According to TASK on r²SCAN geometries, GaSb (space group F-43m) doped with 2.7×10²⁰ cm⁻³ Be occupying 1.56% of the Ga sublattice (periodic array of neutral dopants, at the undoped r2SCAN+rVV10 lattice, no spin-orbit coupling) (remark: not checked against measurements) has an energy of the L-point electron valley measured from the conduction-band edge, without doping of 0.217 eV, a change with doping in the height of the L valley above the conduction band edge of -0.013 eV, an energy of the conduction-band valley 0.81 of the way from the zone centre to X in the undoped crystal, measured from the conduction-band edge of 0.670 eV and a doping-induced change in the Δ-valley energy (k = 0.81 ΓX) relative to the conduction band edge of -0.017 eV.